{"compound": "Co2HfSi2", "space_group": "#139", "system": "(100) slab, 9.3 Å film", "method": "optB86b-vdW", "remark": "doubtful: it includes the strain energy of another functional's geometry", "E_surf [J/m²]": 2.89}